First-principles data

Hf3VO8 in P-4m2 was studied in GGA-PBEsol (remark: doubtful), where its mean V-site bond distance (CN = 4) equals 1.991 Å.
HfVSi8C10 in Cm was studied in GGA-PBE, where its mean V-site bond distance (CN = 4) equals 1.991 Å.